Computed values

TASK run on O vacancy near the a-Al2O3/SnO(001) interface, depth in SnO = 2.7 Å, relative to interface 1 (remark: one site in one model; one charge is only metastable; includes a wider rearrangement of the stack; the same calculation in HSE06 missed its lab check) finished: +1/0 CTL relative to the SnO VBM = 0.75 eV